Computed values

A freestanding (100) thin film (t = 2.87 nm) of NiSi<sub>2</sub> in Fm-3m (21 atomic layers, both faces Si-terminated, 300 K, current along [001]) was studied in RPBE on rescaled r2SCAN geometries (remark: not checked against measurements), where its ballistic conductance per unit width for a Fermi level shift of -0.2 eV equals 20.1 G₀/nm, its ballistic conductance per unit width for a Fermi level shift of -0.1 eV equals 20.5 G₀/nm, its ballistic conductance per unit width for a Fermi level shift of +0.1 eV equals 23.9 G₀/nm and its ballistic conductance per unit width for a Fermi level shift of +0.2 eV equals 23.8 G₀/nm.
Within HISS, chlorine substituting for oxygen in amorphous InGaZnO<sub>4</sub> generated with a cooling rate of 3 K/ps (at an O site originally bonded to Zn at 1.98 Å, In at 2.15 Å, In at 2.17 Å, In at 2.19 Å, Fermi level at the conduction band minimum, against ½Cl2 and ½O2) (remark: a learned potential made the glass; not checked against measurements; one site in one model; includes a lasting rearrangement of the glass) is found to have a defect formation energy, q = -1 of 3.86 eV.
Within B3LYP-D4/C-PCM with no outer waters, the [Co(H<sub>2</sub>PO<sub>2</sub>)(H<sub>2</sub>O)<sub>5</sub>]⁺ cation in water (octahedral, quartet, ligand bound by 1 O; ligand, in any protonation state: hypophosphite) is found to have a bond length r(O-H) at the H bearing the most positive charge of 0.971 angstrom, an E<sub>ZPE</sub> of 395.7 kJ mol⁻¹ and a number of atoms directly bonded to the cobalt atom of 6.
Within PBEsol on r2SCAN geometries, shear displacement of 1/6[11-2] across the (111) slip plane in Ag in Fm-3m (remark: not checked against measurements) is found to have an unstable stacking fault energy γ<sub>usf</sub> with relaxation only normal to the slip plane of 121 mJ/m² and a generalized stacking fault energy (GSFE) at the end of the slip path, relaxed only normal to the fault plane of 26.0 mJ/m².
a vacuum-separated Hf<sub>0.5</sub>Zr<sub>0.5</sub>O<sub>2</sub> (-111) slab containing 5 cation layers and constructed from the monoclinic structure (space group P21/c) (Hf and Zr in alternate planes, with 4 × (O added as a peroxide) on each face per 44 Å² cell) was studied in one-shot HSE06 on r2SCAN+rVV10 orbitals and geometries (remark: this method missed its lab check; the k-mesh can miss a band edge), where its IE from the bulk valence band edge (higher-E<sub>vac</sub> face) equals 9.63 eV and its depth of the bulk valence band maximum below the lower of the two surface vacuum levels equals 9.58 eV.
Within r2SCAN+rVV10, P42/nmc-phase ZrO<sub>2</sub> with 3.12% Y and 3.12% Sc cation substitution, compensated by vacancies on 1.56% of the O sites (stress-free, one quasi-random Zr30YScO63 cell) (remark: this method missed its lab check) is found to have a direction-averaged clamped-strain static permittivity of 43.9, a smallest principal value of ε<sub>r</sub>^S (static) of 19.7, an intermediate principal low-frequency dielectric constant at constant strain, ionic plus electronic of 53.3 and a maximum principal static dielectric constant, strain-clamped of 58.6.
Within r2SCAN on HSE06 geometries, C<sub>N</sub>–O<sub>i</sub> in beta-Si<sub>3</sub>N<sub>4</sub> (charge +2, spin 1/2, on the N site with 3 Si at a mean 1.73 Å, about C1 symmetry, nucleus: N with 1 C at 1.46 Å and 3 Si at 1.92 to 1.94 Å, 1.46 Å from the atom with the most spin) is found to have a ¹⁴N nuclear quadrupole coupling constant of 2.17 MHz and an atomic spin population (Voronoi partitioning) of 0.035 electrons.
The etch step (*Si)2(*SiI)SiI + HI(g) → (*Si)(*SiI)SiI2 + *SiH (HI breaking the Si-Si back bond) on Si(100)-(2×1), with one I on each dimer atom (1.18 nm² cell) was studied in r2SCAN+rVV10 (remark: not checked against measurements; includes the strain of a crowded layer), where its reactant adsorption energy (negative if bound) equals -0.23 eV and its reaction energy from separated reactants to product equals 1.43 eV.